monoclinic Ti2RhAu6 (space group C2/m) / DFT-r2SCAN / bulk resistivity times mean free path along the axis where the product is largest: 41.6 ×10⁻¹⁶ Ω m² / spin polarization of the current: -12 %
tetragonal RaBe2N2 (space group I4/mcm) / DFT-r2SCAN / V_zz at the Ra nucleus: -51.2 ×10²¹ V/m² / η_Q(Ra): 0.00 / V_zz at the Be nucleus: 1.26 ×10²¹ V/m² / η_Q(Be): 0.10 / Be quadrupolar coupling constant C_Q (absolute value): 1.62 MHz / frequency of the uppermost Be NQR line: 0.810 MHz
LiSO3F (space group C2/m) / r2SCAN+rVV10 / V_zz at the Li nucleus: 0.05 ×10²¹ V/m² / η_Q(Li): 0.68 / Li quadrupolar coupling constant C_Q (absolute value): 0.048 MHz / frequency of the uppermost Li NQR line: 0.026 MHz / V_zz at the S nucleus: 8.79 ×10²¹ V/m² / η_Q(S): 0.11
triclinic C20H12F6O4 (space group P-1) / r2SCAN+rVV10 / electron DOS effective mass: 6.6 m0 / effective conduction band density of states (300 K): 4.3e+20 cm^-3 / spacing of the two lowest CBs: 2.14 eV / hole effective mass: 13 m0 / valence-band density-of-states effective mass: 15 m0 / valence band effective density of states N_v at 300 K: 1.5e+21 cm^-3